PBEsol run on MoSSe, sheet (remark: doubtful) finished: electron affinity = 3.61 eV
HSE06@PBE run on LiLaHfZrO₆ in I4̄ finished: theoretical band gap = 5.78 eV
PBE run on Y6Ni2Ga in Immm finished: volume = 24.8 Å³ per atom
SevenNet-0 (machine-learned potential) run on Mg2HfNbO6 in P4/mmm finished: formation energy = -2.36 eV per atom
PET-OMat-S (machine-learned potential) run on ordered Al₀.₅Ga₀.₅P in P3m1 finished: elastic constant C44 = 39.52 GPa
rVV10 run on MoSeTe in P6̄m2 (remark: without LO-TO splitting) finished: highest zone-center phonon = 316 cm⁻¹
HSEsol run on Ge3Si5 in Pm, -2.4% uniaxial strain along [100] (remark: doubtful: the step to a band edge, which was taken from another method's bands, may not hold here) finished: theoretical band gap = 0.40 eV
PBEsol run on Li₂ClF in P4/mmm finished: volume = 12.7 Å³ per atom
AM05 run on HfMo2N3 in P-3m1 finished: density of states within about 0.2 eV of the Fermi level = 0.491 states/eV per atom
LDA run on LaAlH₆ in R3̄m finished: lowest optical phonon at the zone centre (negative if imaginary) = -235.6 cm⁻¹
mBJ run on Ca₂TiGeN₄ in I4̄, -2% biaxial strain parallel to (001) (remark: doubtful) finished: theoretical band gap = 0.30 eV
PET-OMat-S (machine-learned potential) run on B2 ruthenium aluminide in Pm3̄m finished: energy relative to the P213 structure = -171.1 meV/atom
r2SCAN run on LaYAl₂O₆ in R32, [112̄0] axis strained uniaxially by +2.4% (remark: doubtful: the cells may differ in a second way, such as a distortion that only some of them made, so their differences needn't come from the stated change) finished: lowest optical phonon at the zone centre (negative if imaginary) = -82.04 cm⁻¹, mean electronic relative permittivity = 4.150
Stillinger-Weber (force field) run on Hg6SSe4Te in P3m1 (remark: without LO-TO splitting) finished: highest zone-center phonon = 331 cm⁻¹
LDA run on nickel monosilicide in Pmmn finished: density of states within about 0.2 eV of the Fermi level = 0.273 states/eV per atom, mean Fermi velocity = 5.893 10⁵ m/s
LDA run on ordered Zr₀.₅Ti₀.₅Si in Pmc2₁, [100] axis strained uniaxially by -1% finished: volume = 15.7 Å³ per atom
mBJ run on ordered Mg₀.₅Zn₀.₅GeO₃ in R3, -1% biaxial strain parallel to (0001) finished: theoretical band gap = 5.05 eV
LDA run on zinc-blende GaSb in F-43m, -1.5% uniaxial strain along [111] finished: lattice constant a = 6.028 Å, density = 5.809 g/cm³, mean distance to the nearest neighbour = 2.598 Å, shortest distance from Sb to its first shell of neighbours = 2.598 Å, longest distance from Sb to its first shell of neighbours = 2.614 Å, mean transverse strain = 0.337 %; vs lab value: unstrained GaSb (zincblende, F-43m): a = 6.096 Å (298 K), density = 5.613 g/cm³
PBE run on zinc-blende Si₀.₅Ge₀.₅ finished: energy relative to the I-4m2 structure = 4.57 meV/atom
PBE run on manganese selenide in I4̄m2, -1.2% biaxial strain parallel to (110) finished: magnetic moment = 0.00 μB per atom
PET-MAD-S 1.6 (machine-learned potential) run on Ti₂NbMoC₄ in P2/m finished: volume = 10.5 Å³ per atom
LDA run on SnSSe in P3m1, in the GeSSe lattice finished: bulk modulus = 80 GPa
PW91 run on FeCoPd₂ in Cmmm finished: magnetic moment = 1.40 μB per atom
r2SCAN run on SnMgSiGeN₄ in Cm (remark: doubtful) finished: hole mass (harmonic mean over directions) = 0.653 m_e
PBEsol run on InGaAlN₃ in P3m1, -0.75% biaxial strain parallel to (0001) finished: theoretical smallest direct gap = 0.696 eV
PET-OMat-S (machine-learned potential) run on MoAu7 in Fm-3m finished: bulk modulus = 130 GPa
PBE+U run on Gd₃Si₂O₈Br in Ima2 finished: lattice constant a = 18.36 Å, lattice constant b = 6.353 Å, lattice constant c = 7.014 Å
PBEsol run on NbW₃Si₈ in C2/m (remark: doubtful: it includes the strain energy of another functional's geometry) finished: formation energy = -0.47 eV per atom
PBE+D3(BJ) run on V2WMoS8 in P-6m2 finished: magnetic moment = 0.12 μB per atom
MACE-MPA-0 (machine-learned potential) run on ordered Sc₀.₅In₀.₅N in R3̄m, -1% biaxial strain parallel to (101̄0) finished: lowest optical phonon at the zone centre (negative if imaginary) = 97.92 cm⁻¹
PBEsol run on ScInAlN3 in P3m1, +2% biaxial strain in the (0001) plane finished: strain normal to the (0001) plane = -0.907 %
PBEsol run on ordered Sn₀.₁Si₀.₉ in I4̄ finished: bulk modulus = 86 GPa